Calculated properties

Q: What does PBEsol give for the Br6Cs2HgPt (100) surface in I4/mmm, no. 139 (11.7-Å-thick slab)?
A: The E_vac − E_VBM is 5.55 eV.

Q: What does HSE06 give for a (001) film of CsAuTe (about 14 Å thick, with K for the outermost Cs)?
A: The E_vac − E_VBM is 4.49 eV.

Q: What does HISS give for the La2LuO6Sc (11-20) surface in P-6m2, no. 187 (5.6-Å-thick slab)?
A: The E_vac − E_VBM is 5.66 eV.

Q: What does SG4 give for a thin film exposing the (11-20) face of Cs2I3K (thickness ≈ 10 Å, indexed as {110} in the underlying cubic cell)?
A: The E_vac − E_VBM is 5.13 eV.

Task: estimate the LDA result for a 2D form of Se4SnZr in Cmc2_1, no. 36 (3 ML).
Answer: E_vac − E_VBM 5.05 eV

Task: estimate the LDA result for the CdHg4Se2Te3 (11-20) surface in R3m, no. 160 (4.5-Å-thick slab).
Answer: E_vac − E_VBM 5.32 eV

Q: What does LDA give for Se substituting for Te in a sheet of WTe2 (4.17% Se)?
A: The E_vac − E_VBM is 5.03 eV.

Q: What does LDA give for the (001) surface of RbNaCdO2 in C2/c (4.8 Å film)?
A: The E_vac − E_VBM is 3.12 eV.

Q: What does optPBE-vdW give for the Hg3STe2 (100) surface in Imm2, no. 44 (6.7-Å-thick slab)?
A: The E_vac − E_VBM is 5.37 eV.

Q: What does r2SCAN give for the S4SnTi (110) surface in Imma, no. 74 (7.5-Å-thick slab)?
A: The E_vac − E_VBM is 6.39 eV.

Q: What does N12 give for a sheet of Sc2Bi2Sb2Te9 in Cm (2 layers)?
A: The E_vac − E_VBM is 4.70 eV.

Q: What does PBEsol give for the Br2HK (11-20) surface in P6_3/mmc, no. 194 (12.8-Å-thick slab)?
A: The E_vac − E_VBM is 6.35 eV.

Task: estimate the r2SCAN+D3(BJ) result for a 2D form of Bi2SSe2 in R3m, no. 160 (2 ML) (remark: doubtful).
Answer: E_vac − E_VBM 6.40 eV

Q: What does r2SCAN+SOC give for the Cu2HfS2Se (001) surface in C2/m, no. 12 (13.3-Å-thick slab)?
A: The E_vac − E_VBM is 4.60 eV.

Q: What does SCAN+rVV10 give for the Br5Fr4Rb (100) surface in Immm, no. 71 (7.7-Å-thick slab)?
A: The E_vac − E_VBM is 5.38 eV.

Q: What does HSE06 give for the Pb3S4Sn (10-10) surface in R-3m, no. 166 (4.8-Å-thick slab)?
A: The E_vac − E_VBM is 5.20 eV.

Task: estimate the PBEsol result for the neutral point defect V_Zr in a sheet of HfS4Zr (24-atom simulation cell).
Answer: E_vac − E_VBM 6.32 eV

Task: estimate the TM result for the I3In2Na (001) surface in Immm, no. 71 (21.5-Å-thick slab).
Answer: E_vac − E_VBM 4.91 eV

Q: What does HSE06 give for the N5Sc4Y (100) surface in I4/m, no. 87 (3.6-Å-thick slab)?
A: The E_vac − E_VBM is 4.06 eV.

Q: What does r2SCAN give for the monoclinic LaNbO4 (110) surface (4.9-Å-thick slab)?
A: The E_vac − E_VBM is 7.17 eV.

Q: What does HSE06 give for the pyrite-type GeN2 (001) surface (7.0-Å-thick slab)?
A: The E_vac − E_VBM is 5.47 eV.

Task: estimate the HISS result for the (100) surface of MgBiS2Br in C2/m (18.9 Å film).
Answer: E_vac − E_VBM 6.07 eV

Q: What does HSE06 give for the (001) face of YAP (AlO3Y) (10.3-Å-thick slab)?
A: The E_vac − E_VBM is 7.00 eV.

Task: estimate the GAM result for the SnTe4Y2 (001) surface in C2/m, no. 12 (20.3-Å-thick slab).
Answer: E_vac − E_VBM 4.81 eV

Task: estimate the r2SCAN result for the GeMgSr (001) surface in Pnma, no. 62 (4.2-Å-thick slab).
Answer: E_vac − E_VBM 2.31 eV

Task: estimate the HISS result for the alpha-MnO2 (110) surface (13.7-Å-thick slab) (remark: not the ground state).
Answer: E_vac − E_VBM 9.33 eV

Q: What does TASK give for the point defect Te_As in a sheet of AsP3 (substitution level 1/12) (remark: doubtful)?
A: The E_vac − E_VBM is 5.01 eV.

Task: estimate the rev-vdW-DF2 result for a 2D form of Ge2I6Sr in C2/m, no. 12 (1-layer-thick film).
Answer: E_vac − E_VBM 6.35 eV

Q: What does HSEsol give for the Ga5N2P3 (100) surface in Imm2, no. 44 (3.6-Å-thick slab)?
A: The E_vac − E_VBM is 6.32 eV.

Q: What does HISS+SOC give for the (100) surface of Cd2SnO4 in C2/m (10.0 Å film)?
A: The E_vac − E_VBM is 7.28 eV.

Task: estimate the LDA result for a 2D form of Br6GePb2 in P-31m, no. 162 (2 ML).
Answer: E_vac − E_VBM 6.73 eV

Task: estimate the PBEsol result for the AgCdCsTe2 (100) surface in I-4m2, no. 119 (4.6-Å-thick slab).
Answer: E_vac − E_VBM 4.36 eV